[r2SCAN+U, scaled to measurement] Mg₄TeSe₂S (Pmn2₁, orthorhombic), ion: Mn2+, site: Mg: Mn²⁺ emission energy (r2SCAN+U) = 2.32 eV
[r2SCAN+rVV10] LiPdAg₃ (C2/c, monoclinic): D_calc = 9.17 g cm⁻³, decomposition energy ΔE_d (compound minus competing phases) = 14 meV/atom, cohesive energy per atom = 3.26 eV/atom, electronic DOS g(E_F) = 0.26 per eV per atom
[r2SCAN+rVV10] BaHgSe₂ (Pmc2₁, orthorhombic), (121) facet: surface energy = 0.53 J/m²
[r2SCAN+rVV10] Ba2SnSb3 (Pnma), (101) surface: surface energy = 0.48 J/m²
[r2SCAN+rVV10] Tl₉HoTe₆ (I4/m, tetragonal), (100) facet (remark: perhaps lowered by a distortion): surface energy = 0.35 J/m²
[DFT-r2SCAN] Pb2TeO5 (C2/c): D_calc = 8.71 g cm⁻³, decomposition energy ΔE_d (compound minus competing phases) = -31 meV/atom, cohesive energy per atom = 4.01 eV/atom; vs experiment: density = 8.806 g/cm³ (ottoite, calculated from X-ray cell)
[DFT-r2SCAN] SrAgHg (Pnma, orthorhombic): D_calc = 8.13 g cm⁻³, decomposition energy ΔE_d (compound minus competing phases) = -6 meV/atom, cohesive energy per atom = 2.14 eV/atom, electronic DOS g(E_F) = 0.61 per eV per atom
[DFT-r2SCAN] ZrTi₂N₄ (Cmcm, orthorhombic), neutral vacancy on the Zr sublattice (VZr), Zr-rich conditions: E_form = 7.08 eV
[derived from HSE06, and from the study of self-trapping (r2SCAN+rVV10, with the carrier's self-interaction removed)] K₃TaSe₄ (Pnma, orthorhombic): theoretical band gap minus the self-trapped hole level depth = 2.60 eV
[r2SCAN+D4] AgBi₂F₁₂ (P1̄, triclinic): interlayer sliding barrier = 10.37 meV/Å^2
[DFT-r2SCAN] Y₈Sc₂₄N₃₂Br (P1, triclinic), spin-unpolarized: formation energy per atom = -1.97 eV/atom
[DFT-r2SCAN] hR24-WB3 (R-3m): surface energy of the most stable facet and termination = 2.89 J/m², work function of the most stable termination of the lowest-energy surface = 6.00 eV